Simulation summary

BaSrHfZrO6 (space group No. 166), uniaxial [1-100] strain of -2%
functional: DFT-PBEsol
mean transverse normal strain: 0.544 %

Cs4Au6S5 (space group P31m), -1.5% uniaxial strain along [11-20]
functional: DFT-PBEsol
mean transverse normal strain: 0.666 %

TaNbWC3 (space group No. 156), uniaxial [0001] strain of -1.5%
functional: DFT-r2SCAN
mean transverse normal strain: 0.452 %

ScGe2SbTe5 (space group No. 156), uniaxial [1-100] strain of -1.6%
functional: rev-vdW-DF2
mean transverse normal strain: 0.432 %

Fe3TlTe3 (space group No. 176), uniaxial [0001] strain of +1.6%
functional: DFT-PBE
mean transverse normal strain: -0.412 %

PbSiGe2 (space group No. 115), uniaxial [110] strain of +0.5%
functional: DFT-PBEsol
mean transverse normal strain: -0.165 %

PtNi2 (space group No. 139), uniaxial [110] strain of -1.6%
functional: DFT-PBE
mean transverse normal strain: 0.654 %

stishovite (SiO2), uniaxial [110] strain of -2.4%
functional: DFT-PBEsol
mean transverse normal strain: 0.272 %